Calculated properties

r2SCAN+rVV10 with HSE06 band edges run on C₉H₁₀N₄S₂ (space group P1̄), V_N, Wyckoff position 2i (0.39, 0.29, 0.87) finished: (+/0) CTL above the VBM = 0.84 eV, (+/0) CTL below the CBM = 3.36 eV, (0/-) CTL above the VBM = 1.32 eV, (0/-) CTL below the CBM = 2.88 eV